Simulation summary

CdRhGd<sub>4</sub> (No. 216) / DFT (r2SCAN) / V/N: 26.9 Å^3/atom
Sc2As (Pnma) / DFT (r2SCAN) / V/N: 20.0 Å^3/atom
AlGa<sub>3</sub>IrCa (No. 51) / DFT (r2SCAN) / V/N: 18.2 Å^3/atom
AgRbS (No. 63) / r²SCAN+rVV10 / V/N: 28.4 Å^3/atom
Ag9AlS6 (P1) / DFT (r2SCAN) / V/N: 19.6 Å^3/atom
Sr4AsS2Cl (I4/mmm) / r²SCAN+rVV10 / V/N: 28.6 Å^3/atom
ZnPt<sub>2</sub>Si<sub>2</sub> (No. 12) / DFT (r2SCAN) / V/N: 16.1 Å^3/atom
Ga<sub>2</sub>CuSc<sub>3</sub> (No. 164) / DFT (r2SCAN) / V/N: 18.1 Å^3/atom
ZrInS<sub>2</sub> (No. 160) / DFT (r2SCAN) / V/N: 23.5 Å^3/atom
PmSrKBr<sub>6</sub> (No. 163) / r²SCAN+rVV10 / V/N: 37.8 Å^3/atom
RuVTa<sub>3</sub> (No. 12) / DFT (r2SCAN) / V/N: 16.1 Å^3/atom
Ba2CmTiO6 (Fm-3m) / DFT (r2SCAN) / V/N: 14.8 Å^3/atom
Rb2Nd2PaS6 (C2/m) / r²SCAN+rVV10 / V/N: 31.2 Å^3/atom
MoNbCa<sub>2</sub>O<sub>6</sub> (No. 12) / r²SCAN+U / V/N: 12.4 Å^3/atom
NiB2O4 (I-42d) / r²SCAN+U / V/N: 9.0 Å^3/atom
TaNb2Ir3 (P4/mmm) / DFT (r2SCAN) / V/N: 15.8 Å^3/atom